PET-MAD-S 1.6 (machine-learned potential) predicts that AuBS₂ in Pmc2₁ (remark: doubtful: it includes the strain energy of another functional's geometry) has an enthalpy of formation of -0.11 eV atom⁻¹.

Experimentally, Mo3Ge (Pm-3n) has a formation enthalpy of -21 kJ/mol. GGA-PBEsol predicts that A15 Mo3Ge in Pm-3n (remark: doubtful: it includes the strain energy of another functional's geometry) has an enthalpy of formation of -0.21 eV atom⁻¹.